We ran r2SCAN on the point defect Cd_In in In₂MnTeO₈ (space group Cmmm, no. 65) (1 in 4) and found that its substitution energy is 3.0 eV.
We ran PBEsol on the point defect Va_S⁰ in a sheet of GeS (32-atom cell, Ge-rich) and found that its formation energy is 1.8 eV.
We ran TASK on the point defect P_S (next to 2 S) in NaTlS₃ (space group Cm, no. 8) (1 in 18) and found that its net spin magnetisation per cell is 1.004 μB and its maximum atom-resolved spin moment is 0.266 μB.
We ran LAK on the point defect Nᵢ⁰ in Y₆ScAlN₈ (space group R3̄m, no. 166) (48-atom cell, from the pure elements) (remark: doubtful: it includes the strain energy of another functional's geometry) and found that its formation energy is 1.4 eV.